First-principles data

formula	space group	system	method	remark	average electron effective mass [mₑ]
MgPb4SSe4	I4/m	-	r2SCAN meta-GGA	-	0.22
In4AlP2Sb3	Imm2	-	r2SCAN meta-GGA	-	0.04
CsBiSSe	R3m	biaxially strained by +0.8% in the (0001) plane	GGA-PBEsol	-	0.19
W3S2Se4	P3m1	-	rev-vdW-DF2	-	0.43
CaB2Te4	I4/m	-	MN15-L	-	0.50
K2CaPbBr6	Fm-3m	-	HSE06 hybrid DFT	-	0.43
CsRb2Ag3As2	R-3m	-4.5% biaxial strain in (0001), no Poisson relaxation	HSE06 hybrid DFT	-	0.28
C15H7Cl2N4O2	P21/c	at 0.5 GPa	r2SCAN+D4	-	0.94
FrK2AgAu2Bi2	C2/m	-	r2SCAN meta-GGA	-	0.23
AsS3F	Pc	-	GLLB-SC	doubtful	1.22
RhSi4O10	P4/ncc	-	rVV10	doubtful	3.91
ordered Hf0.75Ti0.25O2	R-3m	-	r2SCAN meta-GGA	-	2.79